Simulation summary

Within HSE06, trigonal Hf2SnS2Se4 (P3m1) (lattice fixed to that of SnPt2S2Se4) is found to have a computed lowest direct band-gap energy E_dir of 1.817 eV.
Within rev-vdW-DF2, trigonal WTiS2Se2 (P-3m1) is found to have a N(E) within ~0.2 eV of E_F of 0.331 states/eV per atom, a G_H of 35.68 GPa, a polycrystalline Young's modulus (Hill) of 86.32 GPa, a single-crystal elastic constant C11 of 159.2 GPa, a single-crystal elastic constant C12 of 20.41 GPa and a single-crystal elastic constant C13 of 21.22 GPa.